Task: estimate the optB86b-vdW result for Ca<sub>3</sub>BPO<sub>3</sub> (P6<sub>3</sub>/mmc).
Answer: conduction-band effective mass 0.32 m₀

Q: What does DFT-LDA give for wurtzite AlSb ((0001) biaxial strain, ε = -1.5%)?
A: The conduction-band effective mass is 0.28 m₀.
Experiment gives unstrained AlSb (F-43m) an electron mass of 0.39 m_e (300 K).

Task: estimate the PBE+D3(BJ) result for CdSbS3 (C2/m).
Answer: mass density 4.663 g/cc, average nearest-neighbor distance 2.428 Å, a-axis lattice constant 6.524 Å, lattice constant b 11.30 Å, unit-cell parameter c 6.745 Å and β angle of the conventional unit cell 108.8 degrees

Q: What does r²SCAN+rVV10 give for ordered In<sub>0.5</sub>Ga<sub>0.5</sub>Te (P-6m2)?
A: The average volume per atom is 33.2 Å³ per atom.